DFT results

Ta2NbN3 (P3) by r²SCAN (remark: doubtful: it includes the strain energy of another functional's geometry) -> formation energy per atom -1.3 eV/atom
ZrZn3 (I4/mmm) by LDA (remark: doubtful: it includes the strain energy of another functional's geometry) -> formation energy per atom -0.2 eV/atom
Cu2Mn2PAs (P4mm) by GGA-PBEsol -> formation energy per atom -0.2 eV/atom
ScNbSi4 (I4/mmm) by PET-OMat-S (machine-learned potential) -> formation energy per atom -0.2 eV/atom
cubic strontium molybdenum trioxide (Pm-3m) by GGA-PBE -> formation energy per atom -2.4 eV/atom; vs experiment: formation enthalpy -295.6 kcal/mol (298 K)
MnBi2VO6 (C2/c) by PBE+U -> formation energy per atom -1.9 eV/atom
Sc4CdPb (P-6m2) by GGA-PBEsol -> formation energy per atom -0.3 eV/atom
Cs2PNO6 (Pm) by r²SCAN (remark: doubtful: it includes the strain energy of another functional's geometry) -> formation energy per atom -1.6 eV/atom
PbSiCSn (P3m1) by r²SCAN (remark: doubtful: it includes the strain energy of another functional's geometry) -> formation energy per atom 0.7 eV/atom
ScInO3 (R3c) by GGA-PBE -> formation energy per atom -2.5 eV/atom
InGa7Te8 (P3m1) by LDA (remark: doubtful: it includes the strain energy of another functional's geometry) -> formation energy per atom -0.3 eV/atom
Rh2P (Fm-3m) by r²SCAN -> formation energy per atom -0.8 eV/atom
Li2NiH4 (I4/mmm) by LDA -> formation energy per atom -0.4 eV/atom
PbTi2SnO6 (P4/mmm) by MACE-MPA-0+D3(BJ) (machine-learned potential) -> formation energy per atom -2.5 eV/atom
W2NbSi6 (Fmmm) by SevenNet-0 (machine-learned potential) -> formation energy per atom -0.4 eV/atom
Nb2ZrC3 (P-3m1) by GGA-PBE -> formation energy per atom -0.8 eV/atom